DFT results

Crystal  System  Functional  Remark  Energy change on moving the solute from its most stable bulk Al site to the most stable segregation site (negative if bound) [eV]
O solute at the Al Σ5(210)[001] STGB (fcc)  solute coverage 1.12 atoms/nm²  PBEsol  the same calculation in r2SCAN missed its lab check  -0.12